Calculated properties

| Compound | Symmetry | Case | Functional | Remark | Result |
|---|---|---|---|---|---|
| diamond cubic Si | - | Mn_i-Ga_Si associate, lowest formation energy configuration for each q | DD-r2SCAN | - | transition level ε(+/0) measured from the VBM 0.76 eV; ∂(ε(+1/0) − E_VBM)/∂P -20 meV/GPa; pressure derivative of the (+1/0) level depth below the conduction-band minimum 3 meV/GPa |
| clean W(110) | - | reaction Hf(NMe2)4 → Hf(NMe2)3* + NMe2* (Hf(NMe2)4 = tetrakis(dimethylamido)hafnium) at a full inhibitor layer of bis(dimethylamino)dimethylsilane (bound by SiMe2(NMe2)2 → SiC4H12N* + C2H6N*; 1.3 per nm²), 1.48 nm² surface unit cell | r2SCAN+rVV10 | an unconfirmed saddle; the inhibitors move aside, over an unknown barrier | reacting Hf···N separation at the transition state 2.63 Å; reacting N···W separation at the transition state 2.38 Å |
| amorphous In-Ga-Zn oxide (In:Ga:Zn = 2:1:2) | - | Ga atom (bonded to 5 O; 3.61 Å from the defect) at an O vacancy (charge +2; the missing O was bonded to 2 In and 1 Zn; nearest metals In at 2.1 Å, In at 2.4 Å, Zn at 2.7 Å, Ga at 3.1 Å and Zn at 3.4 Å) | r²SCAN | not checked against measurements; a learned potential made the glass; without the cell's charged background, about 0.2 eV higher per unit of positive charge; with the core hole its sign may differ | Ga 1s BE shift (initial state only) vs. mean Ga BE of the defect-free film 0.23 eV; Ga 1s BE shift (initial state only, same atom, defective minus pristine) 0.13 eV |
| Mo(110), with half a layer of O in threefold hollows (2×1) | - | F atom (bonded to C, and to Mo of the surface; one of 3 alike) of intact adsorbed hexafluorobutadiene, coverage 0.89 per nm² | PBEsol ΔSCF on r2SCAN+rVV10 geometries | not checked against measurements; a bond of the surface opens | chemical shift ΔE_b of the F 1s photoelectron line against C4F6 vapour (F on C, 1.31 Å from its non-hydrogen neighbour) once the substrate's work function before adsorption is added -3.68 eV |
| amorphous SiO2 with 4.1 OH/nm² | - | band of the torsion of OH bonded to Si (one mode per cell) at the reacting site before the step O-H* + SiMe2(NMe2)2 → O-SiMe(NMe2)2* + CH4, 1.5 nm² supercell | rev-vdW-DF2 | such values missed their lab check in r2SCAN+rVV10; one small patch, and a learned potential made the glass; less sure, as it couples to atoms that were held | harm. freq. 508 cm⁻¹ |
| amorphous In-Ga-Zn-O (In:Ga:Zn = 5:1:3) | - | O atom (bonded to 1 In and 2 Ga at 1.85 to 2.20 Å), undefected host, quenched structure no. 2 | r²SCAN | such values missed their lab check; a learned potential made the glass | ¹⁷O quadrupole coupling C_Q (eQV_zz/h) 4.87 MHz; quadrupole asymmetry parameter η 0.20 |
| reaction Ru(Me-amd)(CO)* → Ru(Me-amd)* + CO* on Ru(10-15) | - | Me-amd: N,N'-dimethylacetamidinate | harmonic transition-state theory on r2SCAN+rVV10//rev-vdW-DF2 | the same calculation in rev-vdW-DF2 missed its lab check on barriers | base-10 logarithm of the forward reaction rate constant in s⁻¹ at 200 °C 10.7; base-10 logarithm of the forward reaction rate constant in s⁻¹ at 300 °C 11.1; base-10 logarithm of the forward reaction rate constant in s⁻¹ at 400 °C 11.4; log₁₀(k_−1/s⁻¹), reverse step, per site with θ = 1 for each reacting adsorbate, T = 300 °C 9.5 |
| gas-phase reaction GaMe3(OMe2) → GaMe3 + Me2O | - | - | a collision-limit estimate on CCSD(T)//PBE0-D3(BJ) | not checked against measurements | log10 of an upper bound on the high-pressure rate constant in s⁻¹ at 200 °C 11.7; log10 of an upper bound on the high-pressure rate constant in s⁻¹ at 300 °C 12.6 |
| reaction of adsorbed N,N'-dimethylacetamidinate with adsorbed HCOOH to give adsorbed N,N'-dimethylacetamidine and adsorbed HCOO on Ni(111) | - | HMe-amd: N,N'-dimethylacetamidine, Me-amd: N,N'-dimethylacetamidinate | optB88-vdW//rev-vdW-DF2 | the same calculation in rev-vdW-DF2 missed its lab check | reaction barrier referenced to the separately adsorbed reactants 0.34 eV |
| ZrMoGe | Pnma | r2SCAN cell and atomic positions, with c > a > b | LAK | - | areal ballistic conductance for transport normal to the (111) plane 0.289 ×10¹⁵ S/m² |
| gaseous Mo(OH)3⁻ | - | triplet, anion of: trihydroxomolybdenum | ωB97M-V//ωB97X-D3(BJ) | the singlet is spin-contaminated, so the true gap is probably about twice this | singlet–triplet electronic energy gap (E_S − E_T) 0.46 eV |
| an isolated pair of neutral Mo and Os atoms | - | lowest electronic state found, relative to the separate atoms | scalar-relativistic ωB97M-V | not checked against measurements; lacks spin-orbit coupling, which matters here | interatomic potential energy U(r) at r = 1.8 Å -0.822 eV; interatomic potential energy U(r) at r = 2 Å -2.034 eV |